α-CsCl (No. 221), neutral F at an interstitial site, Cl-rich limit, 32-atom supercell by GGA-PBEsol => ΔEf -0.57 eV
MgO (F-43m), neutral H interstitial, 32-atom cell, O-rich by rSCAN (remark: doubtful: it includes the strain energy of another functional's geometry) => ΔEf 3.01 eV
K2Mg3Ga3 (R3m), neutral Mg vacancy (next to 4 Ga, 4 K and 6 Mg), 32-atom cell, from the pure elements by AM05 (remark: doubtful: it includes the strain energy of another functional's geometry) => ΔEf 0.11 eV
AgO (I41/a), neutral O interstitial, 32-atom cell, Ag-rich by PET-MAD-S 1.6 (machine-learned potential) => ΔEf 1.57 eV